YNbPd<sub>2</sub>Sn<sub>2</sub> [I-42d, #122]; r²SCAN; atomic volume: 21.7 A^3/atom